With PBEsol on HSE06 geometries, we obtain for a Li–S defect pair (Li_Al–S_N) in AlN (charge +1, spin 1, about Cs symmetry, nucleus: N with 3 Al at 1.89 to 1.93 Å and 1 Li at 2.10 Å, with the most spin, mean of 2 alike) a ¹⁴N isotropic hyperfine coupling constant of 7.31 MHz, a ¹⁴N anisotropic hyperfine constant b (A∥ = a + 2b) of 13.3 MHz, a ¹⁴N quadrupole coupling constant e²qQ/h of 3.88 MHz and an integrated spin magnetization in the atom's Voronoi volume of 0.577 electrons.
With PBEsol on HSE06 geometries, we obtain for Cr on B's site in BN (F-43m) (charge -1, spin 2, about Cs symmetry, nucleus: N with 3 B at 1.50 to 1.51 Å and 1 Cr at 1.84 Å, 1.84 Å from the atom with the most spin) a ¹⁴N isotropic hyperfine coupling constant of -2.55 MHz, a ¹⁴N anisotropic hyperfine constant b (A∥ = a + 2b) of -0.44 MHz, a ¹⁴N quadrupole coupling constant e²qQ/h of -1.39 MHz and an integrated spin magnetization in the atom's Voronoi volume of 0.036 electrons.
With PBEsol on HSE06 geometries, we obtain for Re on the Ga site (Re_Ga) in GaN (charge +3, spin 1/2, about Cs symmetry, nucleus: N with 1 Re at 1.88 Å and 3 Ga at 2.08 to 2.09 Å, 1.88 Å from the atom with the most spin) a ¹⁴N isotropic hyperfine coupling constant of -0.93 MHz, a ¹⁴N anisotropic hyperfine constant b (A∥ = a + 2b) of 3.58 MHz, a ¹⁴N quadrupole coupling constant e²qQ/h of -0.59 MHz and an integrated spin magnetization in the atom's Voronoi volume of 0.070 electrons.